- PrNi4Cd (F-43m), (111) surface, ending in Cd over 3 Ni: r2SCAN WF 3.81 eV
- CaNiP2O7 (P-1), (001) surface, ending in half a plane of O over half a plane of O and Ca: r2SCAN+U ESS − EV (filled surface states) 0.78 eV, tensile surface stress τ averaged over in-plane directions 0.9 N/m